DFT-r2SCAN run on Rb2BaSn2Se4 [No. 12] finished: lattice constant a = 18.56 Å, lattice constant b = 4.296 Å, cell parameter along the c axis = 8.925 Å, density = 4.573 g/cc, mean distance to the closest neighbouring atom = 2.937 Å, interaxial angle β in the conventional cell = 118.4 deg
DFT-r2SCAN run on Ir3Ni [P-6m2], neutral Ir vacancy (next to 12 Ir), 36-atom cell finished: density of states N(E) averaged over approximately EF ± 0.4 eV = 1.285 states/eV per atom